Simulation summary

| compound | case | theory | remark | thermochemical reaction threshold ΔE(0 K) [eV] |
|---|---|---|---|---|
| electron-impact cracking of GaF3(CO) gas to GaF3⁺ + CO + 2e⁻ | - | r²SCAN-D4//ωB97X-D3(BJ) | not checked against measurements | 14.03 |
| gas-phase electron-impact dissociative ionization TeH + e⁻ → Te⁺ + H + 2e⁻ | - | CCSD(T)//ωB97X-D3(BJ) | not checked against measurements | 11.55 |
| the gas-phase dissociative ionization e⁻ + TeMe(SMe) → TeMe⁺ + SMe + 2 e⁻ | - | CCSD(T)//ωB97X-D3(BJ) | not checked against measurements | 10.45 |
| electron-impact cracking of Rh(CO)3 gas to Rh(CO)2⁺ + CO + 2e⁻ | - | ωB97M-V//ωB97X-D3(BJ) | not checked against measurements; a ground state's spin is unsure | 8.91 |
| gas-phase dissociative ionization e⁻ + AlCl(NMe3) → AlCl + NMe3⁺ + 2 e⁻ | - | CCSD(T)//ωB97X-D3(BJ) | not checked against measurements | 8.47 |
| dissociative (e,2e) reaction of gas-phase CoHCl2 leading to atomic Cl and rearranged CoHCl⁺ | - | r²SCAN-D4//ωB97X-D3(BJ) | not checked against measurements | 12.08 |
| gas-phase dissociative ionization e⁻ + Bi(OMe)3 → Bi(OMe)2⁺ + OCH3 + 2 e⁻ | - | CCSD(T)//ωB97X-D3(BJ) | not checked against measurements | 9.94 |
| the gas-phase dissociative electron attachment e⁻ + Ru(acac) → Ru⁻ + acac | acac: acetylacetonato | ωB97M-V//ωB97X-D3(BJ) | not checked against measurements; a ground state's spin is unsure; an atom's spin-orbit lowering may be too small | 2.52 |